{"compound": "SrNi2Sb2", "space_group": "P-3m1", "method": "DFT (LDA)", "ΔEf [eV atom⁻¹]": -0.42}
{"compound": "cubic YPd2Ga", "space_group": "Fm-3m", "method": "r2SCAN-L", "ΔEf [eV atom⁻¹]": -0.76}
{"compound": "tetragonal MnMoAl", "space_group": "P4/nmm", "method": "DFT-PBEsol", "ΔEf [eV atom⁻¹]": -0.11}
{"compound": "tetragonal Ge3C", "space_group": "P-4m2", "method": "optB88-vdW", "ΔEf [eV atom⁻¹]": 0.54}
{"compound": "orthorhombic Ta5Ru", "space_group": "Cmmm", "method": "SG4", "ΔEf [eV atom⁻¹]": -0.17}
{"compound": "tetragonal YPbO2Cl", "space_group": "I4mm", "method": "SevenNet-l3i5 (machine-learned potential)", "ΔEf [eV atom⁻¹]": -2.28}
{"compound": "trigonal In4N3P", "space_group": "P3m1", "method": "DFT (r2SCAN)", "ΔEf [eV atom⁻¹]": -0.03}
{"compound": "orthorhombic CuGaC4P2N2", "space_group": "Cmm2", "method": "DFT (r2SCAN)", "ΔEf [eV atom⁻¹]": 0.62}
{"compound": "trigonal RbLiZrF6", "space_group": "P312", "method": "SCAN+rVV10", "ΔEf [eV atom⁻¹]": -3.70}
{"compound": "cubic NbSi", "space_group": "Pm-3m", "method": "r2SCAN+rVV10", "remark": "doubtful: it includes the strain energy of another functional's geometry", "ΔEf [eV atom⁻¹]": -0.15}
{"compound": "Cs3ReO4", "space_group": "I-42m", "method": "r2SCAN+D3(BJ)", "ΔEf [eV atom⁻¹]": -1.84}
{"compound": "monoclinic ScAsO4", "space_group": "P21/c", "method": "DFT (LDA)", "ΔEf [eV atom⁻¹]": -2.51}
{"compound": "rhombohedral Ga5N4", "space_group": "R-3m", "method": "vdW-DF3-opt1", "ΔEf [eV atom⁻¹]": -0.11}
{"compound": "L21 Ni2CuSb", "method": "DFT (r2SCAN)", "ΔEf [eV atom⁻¹]": -0.06}
{"compound": "Ca3Au2", "space_group": "P-3m1", "method": "optPBE-vdW", "ΔEf [eV atom⁻¹]": -0.74}
{"compound": "orthorhombic Hf2TiN3", "space_group": "Immm", "method": "SG4", "ΔEf [eV atom⁻¹]": -1.87}